## PtTe2 on HfSeS
r2SCAN+rVV10 results
remark: unreliable, as it has next to no gap
interlayer binding energy: 14.07 meV/Å²
interlayer separation: 3.542 Å
potential step due to the interface dipole: -0.183 eV

## L12 VRh₃(100) grown on rhombohedral HgIn(011̄2)
r2SCAN+rVV10 results
work of separation (WoS): 2.89 J m-2
minimum distance across the interface d_min: 2.65 Å
junction contact potential: 0.73 eV

## monoclinic TaSb₂(101̄) grown on orthorhombic Ag₂GeO₃(010)
r2SCAN+rVV10 results
remark: this method failed a lab check: work of separation
work of separation (WoS): 1.12 J m-2

## NbH₂ on top of In₂AsP(110)
r2SCAN results
areal energy density of the interface: 0.98 J m-2

## NbTa gate on HfSiO₄
r2SCAN with HSE06 band edges results
remark: a learned potential made the glass; doubtful
p-SBH: 4.652 eV

## hexagonal TaB₂(101̄2) grown on cubic Ta₃Al₂C(100)
r2SCAN+rVV10 results
work of separation (WoS): 4.19 J m-2
minimum distance across the interface d_min: 1.51 Å
junction contact potential: 0.01 eV

## TiO₂(101) (P4₂/mnm) grown on rutile-type IrO₂(101)
r2SCAN+rVV10 results
remark: this method missed its lab check
bulk-crystal DC dielectric constant of the film material in the thickness direction: 476
bulk ε∞ of the film material along the surface normal: 7.46

## P63/mcm Ti5Si3(0001) on P-3m1 HfS2(0001)
r2SCAN+rVV10 with HSE06 band edges results
remark: this method failed a lab check: a barrier's change between two metals on one substrate
n-SBH: 0.24 eV
p-SBH: 1.60 eV